First-principles data

Task: estimate the DD-PBE0 on HSE06 geometries result for C on O's site next to Lu on Hf's site in monoclinic HfO2 (P21/c) (charge +2, spin 1/2, on the O site with 3 Hf at a mean 2.08 Å, about C1 symmetry, nucleus: Hf with 6 O at 2.06 to 2.22 Å and 1 C at 2.30 Å, 2.3 Å from the atom with the most spin) (remark: the isotropic part lacks core polarization).
Answer: isotropic hyperfine coupling constant of ¹⁷⁷Hf 38.8 MHz and dipolar ¹⁷⁷Hf hyperfine coupling constant T (A∥ = a$_{iso}$ + 2T) 11.8 MHz